low-density amorphous InGaZnO₄ (4.75 g/cm³), In atom (bonded to 6 O; 3.96 Å from the defect) at an O vacancy (charge 0; the missing O was bonded to 1 In, 1 Ga and 2 Zn; nearest metals Zn at 2.1 Å, Ga at 2.2 Å, In at 2.3 Å, Zn at 2.4 Å and Zn at 3.0 Å) | HSE06 on r2SCAN geometries (remark: such values missed their lab check, which had only other elements; a learned potential made the glass) | ¹¹⁵In nuclear quadrupole coupling constant (C_Q): 166 MHz